First-principles data

| compound | space group | case | method | remark | smallest Zn-Se bond distance at the Zn core [Å] | d_max(Zn–Se) at the Zn core [Å] | d(Zn-Zn) at the Zn core [Å] |
|---|---|---|---|---|---|---|---|
| ZnSe | #216 | sessile Lomer edge dislocation, slip vector 1/2⟨110⟩ on (001), dislocation line ∥ ⟨110⟩, minimum-energy core of those found, 19 Å between the two cores of the dipole | r2SCAN | not checked against measurements; the crystal between the cell's cores is strongly sheared | 2.33 | 2.66 | 2.30 |